Computed values

hexagonal Mo1 S1 (P6_3/mmc) was studied in MS2 (remark: doubtful: it includes the strain energy of another functional's geometry), where its formation enthalpy equals -0.06 eV atom⁻¹.
CdHg3STe3 (Pmm2) was studied in DFT (PBE), where its lattice parameter a equals 4.591 Å, its unit-cell parameter b equals 9.202 Å, its length of lattice vector c equals 6.454 Å, its ρ equals 6.877 g cm⁻³, its nearest-neighbor distance averaged over all atoms equals 2.741 Å and its smallest first-neighbour distance of tellurium equals 2.841 Å.
tetragonal ordered MgSe0.25Te0.75 (P-4m2) (+1.5% biaxial (100) strain at constant perpendicular cell length) was studied in MACE-MPA-0 (machine-learned potential), where its lowest optical phonon frequency at Γ (imaginary shown as negative) equals 43.67 cm^-1.
Within DFT (r2SCAN), B1-MoN (Fm-3m) is found to have a ρ of 8.998 g cm⁻³, a nearest-neighbor distance averaged over all atoms of 2.165 Å, a lattice parameter a of 4.330 Å and a shortest interatomic distance involving Mo of 2.165 Å. Experiment gives MoN (B1 (rock-salt), Fm-3m) a = 4.21 Å (polycrystalline sputtered film, stoichiometric, X-ray diffraction). Experiment gives MoN (hexagonal) a density of 9.18 g/cm³ (theoretical density).
tetragonal Au (I4/mmm) was studied in PET-OMat-S (machine-learned potential) (remark: doubtful: it relaxed to a cell whose proportions differ from the given one's by over 8%), where its K_0 equals 138 GPa. In experiments on Au (fcc, Fm-3m), the bulk modulus is 173.2 GPa (293 K).
An isolated sheet of Hf1 S6 Ta1 Zr1 (in-plane strain: +0.75%, biaxial) was studied in MACE-MPA-0 (machine-learned potential), where its strain energy equals 1.332 meV per atom and its average in-plane stress σ_2D (+ tensile, − compressive) equals 0.734 N/m.
CoSb3 skutterudite was studied in DFT (r2SCAN), where its calculated direct band gap equals 0.373 eV. In the lab, it shows a band gap of 0.23 eV (skutterudite).
Within DFT (LDA), orthorhombic In2 N7 Sc5 (Immm) (ordering with Immm symmetry, 48% of pairs unlike) is found to have a calculated bandgap of 0.83 eV.
Within rSCAN, an isolated sheet of Hf2 S1 Se4 Te3 Zr2 is found to have an ionization potential of 5.30 eV.
Within PBE+D3(BJ), Nb2WMoSe8 (Pmm2) is found to have a formation enthalpy of -0.73 eV atom⁻¹.
TaNb3Co8 (P-4m2) (-2% biaxial strain in the (001) plane) was studied in MACE-MPA-0 (machine-learned potential), where its strain energy equals 9.474 meV per atom and its mean in-plane normal stress in the tension-positive convention equals -6.111 GPa.
VNi2 (I4/mmm) (on the lattice of TaNi2) was studied in DFT (PBE), where its nearest-neighbor distance averaged over all atoms equals 2.565 Å and its mean distance between the vanadium site and the 10 closest atoms equals 2.601 Å.
Within PET-MAD-S 1.6 (machine-learned potential), rock-salt VC (Fm-3m) (+0.8% biaxial strain in the (001) plane) (remark: without LO-TO splitting) is found to have an ω_max(Γ) of 510 cm^-1.
Within PET-OMAD-S+D3(BJ) (machine-learned potential), trigonal ordered WS1.75Te0.25 (P3m1) ([11-20] axis strained uniaxially by -1.5%) is found to have a strain energy of 2.860 meV per atom and a uniaxial stress σ (positive in tension) of -3.521 GPa.
Within DFT (PBEsol), trigonal Cd5 Hg1 Se2 Te4 (P3m1) is found to have an atomic volume of 32.4 Å3/atom.
WMoCo3Ru3 (P-6m2) (at 20 GPa) was studied in DFT (PBE), where its calculated bandgap equals 0.00 eV.